DFT results

MACE-MPA-0 (machine-learned potential) gives Cr$_2$MoV$_3$W$_2$ [I4mm, #107] an incompressibility of 299 GPa.
DFT (PBEsol) gives AlHf$_8$Pb$_3$ [P422, #89] an E$_f$ of -0.10 eV per atom.
DFT (r2SCAN) gives Ag$_2$Cl$_6$CsRh [R$\bar{3}$, #148] an atomic volume of 30.6 A^3/atom.
rVV10 gives ordered HgSe$_{0.5}$S$_{0.5}$ [C2/m, #12] a calculated bandgap of 0.15 eV.
DFT (PBEsol) predicts that PbHgSTe [Pmm2] (remark: doubtful: it relaxed to a cell whose proportions differ from the given one's by over 8%) has an atomic volume of 34.6 A^3/atom.
PET-OMAD-S (machine-learned potential) predicts that RhSi$_3$Sr [I4mm, #107] has a minimum optical phonon frequency ω$_{min}$ at the Γ point (imaginary modes negative) of 133.7 cm^-1.
B3LYP+SOC gives ordered Hg$_{0.5}$Zn$_{0.5}$Se$_{0.5}$Te$_{0.5}$ [R3m, #160] an atomic volume of 30.7 A^3/atom.
BEEF-vdW gives Sc2RuCo [P4/mmm] (remark: without LO-TO splitting) a top zone-centre optical mode of 311 cm^-1.